DFT results

formula  system  theory  remark  (0/-2) defect level below the bottom of the conduction band [eV]  (-1/-2) defect level below the bottom of the conduction band [eV]
(O2)_i in a-InGaO (In:Ga = 2:1)  at the edge of a void, where it stays an S = 1 O2 molecule at net charge 0, neither O attached to a metal atom  r2SCAN  a learned potential made the glass; not checked against measurements, and a related check on crystals missed; one site in one model; in a larger cell the conduction band may take its electrons  -0.07  -0.37